Calculated properties

Formula  Space group  System  Functional  Remark  Result
MgScZnSn  F-43m  -  GGA-PBEsol  -  lowest optical phonon at the zone centre (negative if imaginary) 111.5 cm⁻¹
trigonal W4Se5Te3  P3m1  +1% [1-100] uniaxial strain  rVV10  -  lowest optical phonon at the zone centre (negative if imaginary) 13.63 cm⁻¹
ZrV3C4  Pm-3m  -  HSE06  -  Poisson's ratio (Hill average) 0.213; longitudinal speed of sound in a polycrystal 9.667 km/s; transverse speed of sound in a polycrystal 5.838 km/s; elastic Debye temperature 898.9 K
monoclinic MoGeO2  C2/m  -  LDA+SOC  -  mean Fermi velocity 6.128 10⁵ m/s
orthorhombic Mg3MoP4  Pmn21  +1% [100] uniaxial strain  GGA-PBEsol  -  energy relative to the unstrained cell 0.235 meV/atom; uniaxial stress, positive in tension 0.326 GPa
trigonal Mg2ZnAs2  P3m1  -  r²SCAN  -  theoretical band gap 0.95 eV
tetragonal CaSn4  I4/mmm  -  PBEsol+D3  -  volume 28.9 Å³ per atom
rhombohedral AuInS2  R-3m  -  GGA-PBEsol  doubtful  static dielectric constant 11.8
tetragonal V2Os3  I4/mmm  -  r²SCAN  -  density 16.19 g/cm³; mean distance to the nearest neighbour 2.528 Å; mean distance from Os to its 8 nearest neighbours 2.661 Å
trigonal LaY2NO2  P-3m1  -  HSE06  -  theoretical band gap 0.00 eV
monoclinic InGaAlVAs4  Pm  uniaxial ε_[100] = +2.4%, ε_⊥ = 0  GGA-PBEsol  -  largest spin moment on one atom 1.793 μB; energy relative to the unstrained cell 4.085 meV/atom; uniaxial stress, positive in tension 2.284 GPa
trigonal In3GaNAs3  P3m1  -  HSE06  -  formation energy -0.10 eV per atom